Within r²SCAN, Zn2GaIn [Pmma] (on the lattice of Zn2GaAl) is found to have a density of electronic states g(E) within roughly 0.2 eV on either side of the Fermi level of 0.271 states/eV per atom. TiPt3 [Pmmn] was studied in HSEsol, where its density of electronic states g(E) within roughly 0.2 eV on either side of the Fermi level equals 0.246 states/eV per atom. RuSe4 [#12] ((001) in-plane biaxial strain of -1.5%) was studied in rev-vdW-DF2, where its density of electronic states g(E) within roughly 0.2 eV on either side of the Fermi level equals 0.325 states/eV per atom, its E_strain equals 4.392 meV/atom and its average of the two in-plane principal stresses (tension taken as positive) equals -2.175 GPa. Ti3S4SeTe [#156] (pressurized to 2 GPa) was studied in r²SCAN+D3(BJ), where its density of electronic states g(E) within roughly 0.2 eV on either side of the Fermi level equals 0.303 states/eV per atom. Within HLE17, TaTi2O6 [#149] is found to have a density of electronic states g(E) within roughly 0.2 eV on either side of the Fermi level of 0.393 states/eV per atom, a spin polarisation of the electronic states near the Fermi level of 99.85 % and a largest atomic spin magnetic moment of 0.662 μB. Within BLYP, HfIrSn [#216] is found to have a density of electronic states g(E) within roughly 0.2 eV on either side of the Fermi level of 1.379 states/eV per atom and a mean Fermi speed of 2.512 10⁵ m/s. CuPt-ordered In2AsSb was studied in r²SCAN+D3(BJ), where its density of electronic states g(E) within roughly 0.2 eV on either side of the Fermi level equals 0.024 states/eV per atom. Within HSE, Y3HfN4 [Cmmm] is found to have a density of electronic states g(E) within roughly 0.2 eV on either side of the Fermi level of 0.117 states/eV per atom. MnCo2Tl3 [#123] was studied in GGA-PBEsol, where its density of electronic states g(E) within roughly 0.2 eV on either side of the Fermi level equals 0.950 states/eV per atom, its spin polarisation of the electronic states near the Fermi level equals -34.42 %, its G_VRH equals 31.14 GPa, its Young's modulus E in the Hill approximation equals 84.07 GPa, its elastic stiffness constant C11 equals 129.4 GPa and its elastic stiffness constant C12 equals 73.00 GPa. Within r²SCAN, Sc5PdIn4 [#123] (remark: doubtful: the average over energy may be far from the value at the Fermi level itself, and can even change the other way) is found to have a density of electronic states g(E) within roughly 0.2 eV on either side of the Fermi level of 0.716 states/eV per atom. Within GGA-PBEsol, Ti6CoPt [#139] ((001) in-plane biaxial strain of -1%) (remark: doubtful: the average over energy may be far from the value at the Fermi level itself, and can even change the other way) is found to have a density of electronic states g(E) within roughly 0.2 eV on either side of the Fermi level of 1.177 states/eV per atom. Within r²SCAN+SOC, Pt3Si [#221] is found to have a density of electronic states g(E) within roughly 0.2 eV on either side of the Fermi level of 0.383 states/eV per atom. Within LAK, Hf2Rh2GaAl [P-6m2] (on the lattice of Ti2Rh2GaAl) is found to have a density of electronic states g(E) within roughly 0.2 eV on either side of the Fermi level of 0.434 states/eV per atom. Rh8Ag [#139] was studied in r²SCAN, where its density of electronic states g(E) within roughly 0.2 eV on either side of the Fermi level equals 1.363 states/eV per atom. Within BEEF-vdW, V5Ir [#65] (pressurized to 8 GPa) is found to have a density of electronic states g(E) within roughly 0.2 eV on either side of the Fermi level of 0.795 states/eV per atom. Within DFT-LDA, Pt2Si3 [#164] (at the lattice parameters of Pt2Al3) is found to have a density of electronic states g(E) within roughly 0.2 eV on either side of the Fermi level of 0.453 states/eV per atom.